Calculated properties

[r2SCAN] Sc2MgZrN (P4/mmm): interband ε2 (0.5 eV) = 7.8, interband ε2 (0.75 eV) = 20, interband ε2 (1 eV) = 22, interband ε2 (1.25 eV) = 24, interband ε2 (1.5 eV) = 19, interband ε2 (2 eV) = 14